First-principles data

When Zr6Ru2PtSi6 (Immm) is calculated with r2SCAN, the density of states within about 0.4 eV of the Fermi energy is 0.558 states/eV per atom and the energy relative to the composition-weighted average of Zr2RuSi2 and Zr2PtSi2 in their Immm forms is 5.156 meV/atom.
We ran PBEsol on a cobalt substitutional on ruthenium in cubic TaRuNi4 (F-43m) (1 out of 4) and found that its density of states within about 0.4 eV of the Fermi energy is 1.203 states/eV per atom, its spin polarization near EF is -17.47 %, its total magnetization of the cell is 5.043 μB and its highest spin moment of any atom is 1.402 μB.
When a molybdenum substitutional on antimony (site 2 of 2) in tetragonal La8Sb5Te (I-4) (1 out of 10) is calculated with HSE06, the density of states within about 0.4 eV of the Fermi energy is 0.689 states/eV per atom.
We ran optB88-vdW on a lanthanum substitutional on niobium in L12 NbRu3 (Pm-3m) (1 out of 8) and found that its density of states within about 0.4 eV of the Fermi energy is 1.147 states/eV per atom.